DFT results

Formula	Space group	Theory	Remark	E_mix (ref. GaInAlN3 and GaYAlN3, both C2/m) [meV atom⁻¹]
Ga2YInAl2N6	Cm	DFT (PBEsol)	doubtful: the cell and its end members may not have kept one structure	-1.286